Calculated properties

When defect chalcopyrite MnGa2S4 (temperature: 300, grain: 50, mass of: S, mass: 128.0) is calculated with Boltzmann equation in the hybrid HSE06, with S's mass set to 128 (remark: without scattering by spins), the lattice thermal conductivity along the b axis at 300 K from the Boltzmann transport equation in HSE06 with the atomic mass of one element changed is 6.58 W/m-K, the κ_ph parallel to c at 300 K from the Peierls–Boltzmann equation at the HSE06 level, with one element assigned a different mass is 8.75 W/m-K and the orientationally averaged lattice thermal conductivity κ_lat with boundary scattering in 50 nm grains and a modified mass for one element (HSE06-BTE, T = 300 K) is 2.85 W/m-K.